formula & space group & method & density ρ [g/cm3] & formation energy ΔEcp relative to the most competing phases [meV atom⁻¹] & E_coh [eV per atom] & density of states at the Fermi level [per eV per atom] \\
\hline
Lu4ReTe2 & P4/mmm & r2SCAN+rVV10 & 10.75 & 486 & 4.85 & 0.71 \\